DFT results

Compound  Symmetry  Functional  E_form [eV/atom]
Na2La2Th5  P-3m1, No. 164  r²SCAN+rVV10  0.03
Y2ScTiGe2  P42/mmc  DFT-r2SCAN  -0.82
CsBa3Cu3P3  R3m, No. 160  r²SCAN+rVV10  -0.72
zirconium silicon selenide  P4/nmm, No. 129  DFT-r2SCAN  -1.21
YHgIO6  P312, No. 149  r²SCAN+rVV10  -1.32
alpha-magnesium metal  -  DFT-r2SCAN  0.00
Ta2Ni4Ir3Al6  R3m  DFT-r2SCAN  -0.68
YAlSi  Cmcm, No. 63  DFT-r2SCAN  -0.67
CoNiGa2Ge  P3m1, No. 156  DFT-PBEsol  -0.36
ThGeSe  I4/mmm, No. 139  DFT-r2SCAN  -1.45
Li2Co2Ga3  I4/mmm, No. 139  DFT-PBEsol  -0.28
pyrochlore lutetium titanate  -  DFT-r2SCAN  -3.60
lead manganite  R-3, No. 148  DFT-r2SCAN  -1.77
SnSb2Te  R3m, No. 160  r²SCAN+rVV10  -0.12
Mg10AlSi8AsP20  I-4, No. 82  DFT-r2SCAN  -0.50
Ac2MgHfS6  P21/c  r²SCAN+rVV10  -2.22